First-principles data

compound; symmetry; system; functional; remark; result
Ba2Si5N8; Pmn21, No. 31; Fe_{i} defect; r²SCAN, against HSE06's band edges; -; "donor level below the CBM 1.56 eV; trap depth of the deepest defect level, relative to the nearest band edge 1.56 eV"
olivine-type Mg2GeS4; -; Cu_{Mg} defect; r²SCAN, against HSE06's band edges; -; "donor level below the CBM 2.65 eV; acceptor level above the VBM 1.85 eV; trap depth of the deepest defect level, relative to the nearest band edge 1.64 eV"
Cu3PSe2S2; Pmn21, No. 31; Ti_{Cu} defect; r²SCAN, against HSE06's band edges; -; "donor level below the CBM 0.89 eV; acceptor level above the VBM 0.69 eV; trap depth of the deepest defect level, relative to the nearest band edge 0.69 eV"
Ca4Ta2O9; P-3c1; interstitial Na; r²SCAN, against HSE06's band edges; -; "donor level below the CBM 1.07 eV; trap depth of the deepest defect level, relative to the nearest band edge 1.07 eV; acceptor level above the VBM 5.48 eV"
CdZnGe2P4; I-4, No. 82; Co_{Ge} defect; r²SCAN, against HSE06's band edges; -; "donor level below the CBM 1.52 eV; acceptor level above the VBM 0.72 eV; trap depth of the deepest defect level, relative to the nearest band edge 0.72 eV"
Ag3NSeO3; R3c, No. 161; Ti_{Ag} defect; a hydrogen-like model (on r²SCAN's band mass); a hydrogen-like estimate; "donor level below the CBM 0.08 eV; trap depth of the deepest defect level, relative to the nearest band edge 0.08 eV"
Ga4TiO8; C2/m, No. 12; N_{i} defect; r²SCAN, against HSE06's band edges; -; "donor level below the CBM 1.66 eV; acceptor level above the VBM 2.72 eV; trap depth of the deepest defect level, relative to the nearest band edge 1.85 eV"
GaGeO3; P-31m; Sb on Ge's site; r²SCAN, against HSE06's band edges; -; "donor level below the CBM 0.95 eV; trap depth of the deepest defect level, relative to the nearest band edge 0.95 eV; defect luminescence band maximum 1.64 eV; classical carrier capture barrier ΔEb 0.50 eV"
K2Zn2O3; P21/c; interstitial Co; r²SCAN, against HSE06's band edges; -; "donor level below the CBM 0.30 eV; trap depth of the deepest defect level, relative to the nearest band edge 1.54 eV"
GaAlAsP; R3m, No. 160; Cr_{Al} defect; r²SCAN, against HSE06's band edges; -; "donor level below the CBM 1.42 eV; acceptor level above the VBM 1.23 eV; trap depth of the deepest defect level, relative to the nearest band edge 0.86 eV"
Ga7Te10; R32, No. 155; As_{Te} defect; r²SCAN+rVV10, against HSE06's band edges; -; "donor level below the CBM 0.74 eV; acceptor level above the VBM 0.93 eV; trap depth of the deepest defect level, relative to the nearest band edge 0.74 eV; defect luminescence band maximum 0.66 eV; classical carrier capture barrier ΔEb 0.42 eV"
Al2Si2O7; C2/c, No. 15; Al_{i} defect; r²SCAN, against HSE06's band edges; -; "donor level below the CBM 1.56 eV; acceptor level above the VBM 5.78 eV; trap depth of the deepest defect level, relative to the nearest band edge 2.37 eV"
BaSn3O4; P-62c, No. 190; Ni_{i} defect; r²SCAN, against HSE06's band edges; -; "donor level below the CBM 1.51 eV; acceptor level above the VBM 2.05 eV; trap depth of the deepest defect level, relative to the nearest band edge 1.05 eV"
beta-PbO; Pbcm; Li on Pb's site; r²SCAN+rVV10, against HSE06's band edges; -; "donor level below the CBM 2.57 eV; acceptor level above the VBM 0.46 eV; trap depth of the deepest defect level, relative to the nearest band edge 0.46 eV"
Bi3AsTe6; R3m, No. 160; Zn_{i} defect; r²SCAN+rVV10, against HSE06's band edges; -; "donor level below the CBM 0.23 eV; trap depth of the deepest defect level, relative to the nearest band edge 0.23 eV"
NiAs-type MgTe; P63/mmc; Cl on Te's site; a hydrogen-like model (on r²SCAN+rVV10's band mass); a hydrogen-like estimate; "donor level below the CBM 0.01 eV; trap depth of the deepest defect level, relative to the nearest band edge 0.01 eV"
Sr3Ga3SbSi2O14; P321, No. 150; P_{i} defect; r²SCAN, against HSE06's band edges; -; "donor level below the CBM 1.96 eV; acceptor level above the VBM 3.55 eV; trap depth of the deepest defect level, relative to the nearest band edge 2.24 eV"
pyrophyllite dehydroxylate (Al2Si4O11); -; Cr_{Si} defect; r²SCAN+rVV10, against HSE06's band edges; -; "donor level below the CBM 5.38 eV; acceptor level above the VBM 3.48 eV; trap depth of the deepest defect level, relative to the nearest band edge 2.63 eV"
indium(II) sulfide; Pnnm, No. 58; Ca_{In} defect; r²SCAN, against HSE06's band edges; -; "donor level below the CBM 1.45 eV; acceptor level above the VBM 1.10 eV; trap depth of the deepest defect level, relative to the nearest band edge 1.10 eV; defect luminescence band maximum 0.56 eV; classical carrier capture barrier ΔEb 0.14 eV"
HfTiO4; P21212; interstitial Cu; r²SCAN, against HSE06's band edges; -; "donor level below the CBM 0.47 eV; trap depth of the deepest defect level, relative to the nearest band edge 1.85 eV"
MgAs2; I4122, No. 98; Cr_{As} defect; r²SCAN, against HSE06's band edges; -; "donor level below the CBM 0.84 eV; acceptor level above the VBM 1.25 eV; trap depth of the deepest defect level, relative to the nearest band edge 0.65 eV; defect luminescence band maximum 0.28 eV; classical carrier capture barrier ΔEb 0.03 eV"
Pb3ZrTi2O9; Pmm2, No. 25; Sb_{Zr} defect; r²SCAN, against HSE06's band edges; -; "donor level below the CBM 0.51 eV; acceptor level above the VBM 2.87 eV; trap depth of the deepest defect level, relative to the nearest band edge 0.51 eV; defect luminescence band maximum 2.47 eV; classical carrier capture barrier ΔEb 2.72 eV"
SrCa2O3; P-3m1, No. 164; F_{i} defect; r²SCAN, against HSE06's band edges; -; "donor level below the CBM 3.23 eV; acceptor level above the VBM 1.78 eV; trap depth of the deepest defect level, relative to the nearest band edge 1.78 eV"
In3AsSe6; P-1; Pd on As's site; r²SCAN+rVV10, against HSE06's band edges; -; "donor level below the CBM 0.86 eV; acceptor level above the VBM 0.85 eV; trap depth of the deepest defect level, relative to the nearest band edge 0.57 eV"
Si2ON2; Cmc21; F on N's site; r²SCAN, against HSE06's band edges; -; "donor level below the CBM 3.93 eV; acceptor level above the VBM 4.43 eV; trap depth of the deepest defect level, relative to the nearest band edge 2.68 eV"
Mg2Sn2AsP3; C2, No. 5; Co_{Sn} defect; r²SCAN+rVV10, against HSE06's band edges; -; "donor level below the CBM 1.49 eV; acceptor level above the VBM 0.75 eV; trap depth of the deepest defect level, relative to the nearest band edge 0.78 eV"
Mg2TeSe; R3m, No. 160; Na_{i} defect; a hydrogen-like model (on r²SCAN+rVV10's band mass); a hydrogen-like estimate; "donor level below the CBM 0.06 eV; trap depth of the deepest defect level, relative to the nearest band edge 0.06 eV"
Y3BiO6; R-3, No. 148; Mg_{i} defect; r²SCAN, against HSE06's band edges; -; "donor level below the CBM 2.24 eV; acceptor level above the VBM 2.49 eV; trap depth of the deepest defect level, relative to the nearest band edge 1.60 eV"
Hg3SeS2; Cc, No. 9; F_{i} defect; a hydrogen-like model (on r²SCAN+rVV10's band mass); a hydrogen-like estimate; "donor level below the CBM 0.00 eV; trap depth of the deepest defect level, relative to the nearest band edge 0.00 eV"
orthorhombic LaYO3; Pnma; interstitial Co; r²SCAN, against HSE06's band edges; -; "donor level below the CBM 2.79 eV; acceptor level above the VBM 4.04 eV; trap depth of the deepest defect level, relative to the nearest band edge 3.13 eV"
GeAs4Se7; P-3m1, No. 164; Ir_{Ge} defect; a hydrogen-like model (on r²SCAN+rVV10's band mass); a hydrogen-like estimate; "donor level below the CBM 0.00 eV; trap depth of the deepest defect level, relative to the nearest band edge 0.00 eV"
tritin tetraoxide; P21/c, No. 14; Tc_{Sn} defect; r²SCAN+rVV10, against HSE06's band edges; -; "donor level below the CBM 2.20 eV; acceptor level above the VBM 2.42 eV; trap depth of the deepest defect level, relative to the nearest band edge 0.29 eV"